Simulation summary

When the etch step (*O)2SiF2 + SF4(g) → (*O)SiF3 + *OSF3 (SF4 breaking the Si-O back bond) on α-quartz SiO₂(0001) with a geminal silanol density of 9.7 nm⁻² (in-plane cell area of 1.44 nm²) is calculated with rev-vdW-DF2//r2SCAN+rVV10 (remark: r2SCAN+rVV10 missed its lab check on barriers), the reaction barrier measured from the adsorbed initial state is 2.35 eV, the transition-state energy relative to the separated reactants is 1.82 eV and the energy barrier for the reverse reaction is 0.26 eV.

When wz-ZnO:Li,B with 16.7% Li and 16.7% B as percentages of all cation sites (zero external stress, random alloy modelled by one Zn₃₂Li₈B₈O₄₈ SQS) is calculated with DFT-HSE06 (remark: this method missed its lab check), the calculated Eg (counting any defect levels) is 3.00 eV.